formula, symmetry, case, theory, result, measured
fluorite-type LaH2, Fm-3m, -, DFT-PBEsol, elastic stiffness coefficient c44 47.84 GPa; Poisson's ratio from the Hill-averaged bulk and shear moduli 0.287; longitudinal sound velocity v_l (polycrystalline) 4.562 km s⁻¹; polycrystalline shear wave velocity 2.494 km s⁻¹; θ_D from elastic constants 339.0 K, Debye temperature = 243 K
SnGeSi2O8, #6, -1% biaxial strain in the (010) plane, SevenNet-0 (machine-learned potential), strain energy 2.403 meV atom⁻¹; mean in-plane stress (negative in compression) -4.098 GPa, -